ordered NiGe0.125Si0.875 (Pm), under uniaxial strain of +4.5% in the [100] direction, other dimensions fixed by DFT-PBE (remark: doubtful) -> elastic strain energy 18.59 meV/atom